Calculated properties

ZnGaInO4 (space group P2/m, #10), defect pair of the O self-interstitial and an Al-for-Zn substitution (O(i)–Al(Zn)), Ga and Zn ordered in rows, charge -1, on the O site with 2 Ga at 1.89 to 1.90 Å and 2 Zn at 1.99 to 2.34 Å, atom: Zn with 6 O at 2.00 to 2.23 Å, 2.0 Å from the defect by r²SCAN -> ground-state partial charge on zinc from Bader analysis 1.37 e, change in Zn Bader charge relative to the perfect crystal 0.04 e
ZnO(0001) (wurtzite, hydroxylated, 5.6 bridging OH/nm²), surface Zn atom (bonded to 4 O; 1.4 Å below the surface's top heavy atom; one of 6 alike) by r²SCAN on r²SCAN+rVV10 geometries (remark: the slab has an unscreened polarization field) -> Bader effective charge of zinc in the ground state 1.27 e, QTAIM charge of Zn in the presence of the core hole, including the hole's charge 1.85 e